r2SCAN ΔSCF on r2SCAN+rVV10 geometries run on clean (110)-oriented RuAl surface, Al atom (bonded to 3 C, and to 2 Ru and Al of the surface) of intact adsorbed AlMe3, adsorption density 1.00 nm⁻² (remark: its lab check passed, but had no case like this) finished: core-level Al 2p3/2 binding-energy shift (relative to the substrate's own line) = 1.13 eV, initial-state part of the Al 2p3/2 shift (relative to the substrate's own line) = 0.65 eV, final-state (screening) part of the Al 2p3/2 shift (relative to the substrate's own line) = 0.48 eV
r2SCAN ΔSCF on r2SCAN+rVV10 geometries run on F-terminated amorphous Al2O3 (7.2 F nm⁻²), surface Al atom (bonded to F and 3 O; 1.6 Å below the adsorbate-free surface's top heavy atom) beside intact adsorbed HBr, adsorption density 0.90 nm⁻² (remark: its lab check passed, but had no case like this; one small patch, and a learned potential made the glass; the surface is metastable, as it has a lower form; a bond of the surface opens) finished: core-level Al 2p3/2 binding-energy shift (relative to the substrate's own line) = -0.16 eV, initial-state part of the Al 2p3/2 shift (relative to the substrate's own line) = -0.61 eV, final-state (screening) part of the Al 2p3/2 shift (relative to the substrate's own line) = 0.45 eV
PBEsol ΔSCF on r2SCAN+rVV10 geometries run on AlN(0001), with three F for every four top Al atoms, surface Al atom (bonded to F and 3 N; 1.7 Å below the adsorbate-free surface's top heavy atom; one of 3 alike) beside reacted AlCl3 (split into AlCl2 (on Al and F) and Cl (on Al)), coverage 1.00 per nm² (remark: its lab check passed, but had no case like this; the slab has an unscreened polarization field; the slab's own field lowers the top's lines by roughly 0.55 eV against the substrate's; other products may be lower) finished: core-level Al 2p3/2 binding-energy shift (relative to the substrate's own line) = -0.37 eV
r2SCAN ΔSCF on r2SCAN+rVV10 geometries run on clean (110)-oriented NiAl surface, surface Al atom (bonded to 6 Ni and 4 Al, and to F of the adsorbate; 0.1 Å above the adsorbate-free surface's top heavy atom; Al-Ni 2.46 to 2.65 Å, Al-Al 2.75 to 2.99 Å, Al-adsorbate F 1.87 Å; one of 2 alike) beside reacted SF6 (split into F3S (on Ni) and 3 × F (on Al)), adsorption density 1.08 nm⁻² (remark: its lab check passed, but had no case like this; other products may be lower) finished: core-level Al 2p3/2 binding-energy shift (relative to the substrate's own line) = 0.48 eV, initial-state part of the Al 2p3/2 shift (relative to the substrate's own line) = 0.61 eV, final-state (screening) part of the Al 2p3/2 shift (relative to the substrate's own line) = -0.13 eV